First-principles data

rSCAN gives Ti3NbCo8Al4 (Pm-3m) (remark: doubtful: it includes the strain energy of another functional's geometry) an E_mix (ref. TiCo2Al and NbCo2Al, both Fm-3m) of 0.266 meV atom⁻¹.